Simulation summary

Calculations on zinc-blende HgSe (F-43m) (-1% biaxial strain in the (111) plane) with SCAN yield a strain energy of 1.536 meV atom⁻¹ and a mean in-plane stress (negative in compression) of -0.854 GPa.

Calculations on 2H-WSe2 (P63/mmc) (+2.25% shear strain between [1-100] and [11-20]) with r²SCAN+D3(BJ) yield a strain energy of 2.626 meV atom⁻¹ and a stress in shear of 1.821 GPa.

Calculations on MoAs₂ (C2/m, monoclinic) (-0.8% (001) biaxial strain) with PET-MAD-S 1.6 (machine-learned potential) yield a strain energy of 1.674 meV atom⁻¹ and a mean in-plane stress (negative in compression) of -2.009 GPa.

Calculations on Al₃P₂Sb (I4̄m2, tetragonal) (-1% (001) biaxial strain) with PET-OMat-S (machine-learned potential) yield a strain energy of 1.503 meV atom⁻¹ and a mean in-plane stress (negative in compression) of -1.020 GPa.

Calculations on BaPt₂As (I4̄2d, tetragonal) (-3% uniaxial deformation along [110], cell otherwise fixed) with PET-OMat-S (machine-learned potential) yield a strain energy of 5.409 meV atom⁻¹ and a σ (uniaxial, tension positive) of -2.127 GPa.

Calculations on MgPd₅ (Cmmm, orthorhombic) (-1.2% (001) biaxial strain) with PET-MAD-S 1.6 (machine-learned potential) yield a strain energy of 1.631 meV atom⁻¹ and a mean in-plane stress (negative in compression) of -1.482 GPa.

With rMS-RPBEl, we obtain for MgTa2O6 (P42/mnm) (+0.8% uniaxial strain along [110]) a strain energy of 0.678 meV atom⁻¹ and a σ (uniaxial, tension positive) of 2.654 GPa.

With LDA, we obtain for Sc₄Se₃SCl₄ (Fmm2, orthorhombic) (-1% (001) biaxial strain) a strain energy of 2.120 meV atom⁻¹ and a mean in-plane stress (negative in compression) of -1.528 GPa.